First-principles data

At the harmonic transition-state theory on optB88-vdW//rev-vdW-DF2 level, the H-transfer step N2H4(ad) + hfac(ad) → NH2NH(ad) + hfacH(ad) on the (111) facet of Rh (Hhfac: hexafluoroacetylacetone (enol), hfac: hexafluoroacetylacetonate) (remark: the same calculation in rev-vdW-DF2 missed its lab check on barriers; the saddle has no imaginary mode on a rigid slab) shows a log10 of the backward rate constant in s⁻¹ (300 °C, per site at unit coverages) of 11.3.
According to harmonic transition-state theory on optB88-vdW//rev-vdW-DF2, the reaction CNH* → NH* + C* on Si-terminated NbSi2(10-12) (remark: the same calculation in rev-vdW-DF2 missed its lab check on barriers; the surface itself rearranges) has a log10 of the backward rate constant in s⁻¹ (300 °C, per site at unit coverages) of -2.6.
At the harmonic transition-state theory on optB88-vdW//rev-vdW-DF2 level, the reaction HCl* → Cl* + H* on Al-terminated θ-CuAl2(001) precovered with 5.5 Cl per nm² (1.46 nm² cell) (remark: the same calculation in rev-vdW-DF2 missed its lab check on clean surfaces' barriers) shows a log10 of the backward rate constant in s⁻¹ (300 °C, per site at unit coverages) of 2.6.
At the harmonic transition-state theory on r2SCAN+rVV10//rev-vdW-DF2 level, BC* → B* + C* on CoSi2(111) (Si-terminated) (remark: the same calculation in rev-vdW-DF2 missed its lab check on barriers; the surface itself rearranges) shows a log10 of the backward rate constant in s⁻¹ (300 °C, per site at unit coverages) of 6.0.
At the harmonic transition-state theory on rev-vdW-DF2 level, the reaction Mo(cyclo[C(CHCH3)CHCHCHCHCH])(PhEt)* → Mo(PhEt)* + cyclo[C(CHCH3)CHCHCHCHCH]* on Mo(321) (PhEt: ethylbenzene) (remark: this method missed its lab check on barriers; only an estimate, as no saddle converged) shows a log10 of the backward rate constant in s⁻¹ (300 °C, per site at unit coverages) of -8.7.
According to harmonic transition-state theory on optB88-vdW//rev-vdW-DF2, the elementary step PH* → H* + P* over the silicon-terminated (10-11) facet of hexagonal MoSi2 (remark: the same calculation in rev-vdW-DF2 missed its lab check on barriers) has a log10 of the backward rate constant in s⁻¹ (300 °C, per site at unit coverages) of 6.7.
According to harmonic transition-state theory on optB88-vdW//rev-vdW-DF2, WO2F2* → WOF2* + O* on the Si-terminated tetragonal WSi2(112) surface (remark: the same calculation in rev-vdW-DF2 missed its lab check on barriers; the surface itself rearranges) has a log10 of the backward rate constant in s⁻¹ (300 °C, per site at unit coverages) of 9.9.
According to harmonic transition-state theory on RPBE//rev-vdW-DF2, the reaction Al(N(CH3)2)3* + RhF6* → Al(N(CH3)2)3F* + RhF5* on Al/Rh-terminated RhAl(110) (remark: the path may rise further; only an estimate, as no saddle converged; further bonds break past the saddle) has a log10 of the backward rate constant in s⁻¹ (300 °C, per site at unit coverages) of -13.2.
According to harmonic transition-state theory on RPBE//rev-vdW-DF2, the elementary step CH4* + * → CH3* + H* on Ru(0001) has a log10 of the backward rate constant in s⁻¹ (300 °C, per site at unit coverages) of 5.9 and a log10 of the reaction probability per collision from the gas (300 °C) of -9.7.
At the harmonic transition-state theory on optB88-vdW//rev-vdW-DF2 level, the reaction AlH3Cl* → AlH3* + Cl* on Al-terminated γ-TiAl(110) (remark: the same calculation in rev-vdW-DF2 missed its lab check on barriers; the saddle has no imaginary mode on a rigid slab) shows a log10 of the backward rate constant in s⁻¹ (300 °C, per site at unit coverages) of 10.5.
According to harmonic transition-state theory on rev-vdW-DF2, the surface reaction Al(C2H5)Br_ads → AlBr_ads + C2H5_ads on Al3Ta(110), Al termination (remark: this method missed its lab check on barriers; the surface itself rearranges; the saddle has no imaginary mode on a rigid slab) has a log10 of the backward rate constant in s⁻¹ (300 °C, per site at unit coverages) of 10.2.
At the harmonic transition-state theory on optB88-vdW//rev-vdW-DF2 level, the cleavage of adsorbed SiF2I into adsorbed SiF2 and one I adatom on the Si-terminated (021) face of TiSi2 in the C49 structure (lattice constants ordered a < c < b) (remark: the same calculation in rev-vdW-DF2 missed its lab check on barriers; the surface itself rearranges; an earlier saddle may be higher) shows a log10 of the backward rate constant in s⁻¹ (300 °C, per site at unit coverages) of 5.8.
At the harmonic transition-state theory on RPBE//rev-vdW-DF2 level, the surface reaction HCl(ads) → Cl(ads) + H(ads) on Ir(111) shows a log10 of the backward rate constant in s⁻¹ (300 °C, per site at unit coverages) of 4.8 and a log10 of the reaction probability per collision from the gas (300 °C) of -4.4.
According to harmonic transition-state theory on RPBE//rev-vdW-DF2, scission of surface-bound CCCC into surface-bound CCC and a carbon adatom on the Al/Co termination of CoAl(110) (remark: the program warned about an electronic state) has a log10 of the backward rate constant in s⁻¹ (300 °C, per site at unit coverages) of -0.6.
At the harmonic transition-state theory on RPBE//rev-vdW-DF2 level, the reaction Pt(cyclo[CH2CH2CHCHCH2CHCHCH])* → Pt* + cyclo[CH2CH2CHCHCH2CHCHCH]* on Si-terminated PtSi(011) (axes b < a < c) (remark: the surface itself rearranges; a much lower path may exist; no saddle, and the path may rise further) shows a log10 of the backward rate constant in s⁻¹ (300 °C, per site at unit coverages) of 12.1.
According to harmonic transition-state theory on RPBE//rev-vdW-DF2, the reaction C2* → 2 C* on Si-terminated TaSi2(10-12) (remark: the surface itself rearranges; the saddle has no imaginary mode on a rigid slab) has a log10 of the backward rate constant in s⁻¹ (300 °C, per site at unit coverages) of 6.8.
At the harmonic transition-state theory on r2SCAN+rVV10//rev-vdW-DF2 level, the reaction SiH3SiH2SiH2* → SiH3SiH2* + SiH2* on Ru/Si-terminated CsCl-type RuSi(110) (remark: the same calculation in rev-vdW-DF2 missed its lab check on barriers; a bond is so stretched that an adsorbate may be little more than its pieces; the barrier may be too low, as DFT didn't follow the whole path) shows a log10 of the backward rate constant in s⁻¹ (300 °C, per site at unit coverages) of 6.7.
At the harmonic transition-state theory on RPBE//rev-vdW-DF2 level, the reaction Ni(iPr-amd)2* → Ni(iPr-amd)* + iPr-amd* on Al/Ni-terminated NiAl(110) (iPr-amd: N,N'-diisopropylacetamidinate) (remark: the barrier may be far too high, as the path may not begin at the reactant's lowest pose; only an estimate, as no saddle converged) shows a log10 of the backward rate constant in s⁻¹ (300 °C, per site at unit coverages) of -14.3 and a log10 of the reaction probability per collision from the gas (300 °C) of -27.4.
According to harmonic transition-state theory on optB88-vdW//rev-vdW-DF2, the reaction W((CH3)3CN)2* → W(CH3C(CH2)(CH3)N)((CH3)3CN)* + H* on W(110) (remark: the same calculation in rev-vdW-DF2 missed its lab check on barriers; a ligand is bound by another atom than usual) has a log10 of the backward rate constant in s⁻¹ (300 °C, per site at unit coverages) of 0.7.
At the harmonic transition-state theory on RPBE//rev-vdW-DF2 level, the surface reaction SiCl3OCH(CH2N(CH3)2)(CH3)(ads) → dmap(ads) + SiCl3(ads) on Ni/Si-terminated NiSi(111) (dmap: 1-dimethylamino-2-propoxide) (remark: it probably has a faster way to split; only an estimate, as no saddle converged) shows a log10 of the backward rate constant in s⁻¹ (300 °C, per site at unit coverages) of -10.2 and a log10 of the reaction probability per collision from the gas (300 °C) of -24.2.
At the harmonic transition-state theory on r2SCAN+rVV10//rev-vdW-DF2 level, the reaction Al(C2H5)3Cl* + Ti(CH3)Cl2* → Al(C2H5)2Cl* + Ti(C2H5)(CH3)Cl2* on Al-terminated Al3Ti(110) (remark: the same calculation in rev-vdW-DF2 missed its lab check on barriers; the saddle is only one stage's, and another may be higher; the barrier may be too low, as DFT didn't follow the whole path; DFT didn't follow the whole path) shows a log10 of the backward rate constant in s⁻¹ (300 °C, per site at unit coverages) of 3.0.
According to harmonic transition-state theory on r2SCAN+rVV10//rev-vdW-DF2, Mo(NH2)Br3* → Mo(NH2)Br2* + Br* on the Mo/N-terminated β-Mo2N(001) surface (remark: the same calculation in rev-vdW-DF2 missed its lab check on barriers) has a log10 of the backward rate constant in s⁻¹ (300 °C, per site at unit coverages) of 8.0.
At the harmonic transition-state theory on optB88-vdW//rev-vdW-DF2 level, SiO* → O* + Si* on Al/Ir-terminated IrAl(110) (remark: the same calculation in rev-vdW-DF2 missed its lab check on barriers; only an estimate, as no saddle converged) shows a log10 of the backward rate constant in s⁻¹ (300 °C, per site at unit coverages) of 11.1 and a log10 of the reaction probability per collision from the gas (300 °C) of 0.0.
According to harmonic transition-state theory on RPBE//rev-vdW-DF2, the reaction SiBr3Cl* → SiBr2Cl* + Br* on Si-terminated TiSi(210) (axes b < c < a) (remark: the saddle is mainly another motion than the bond's breaking) has a log10 of the backward rate constant in s⁻¹ (300 °C, per site at unit coverages) of -3.6 and a log10 of the reaction probability per collision from the gas (300 °C) of -8.9.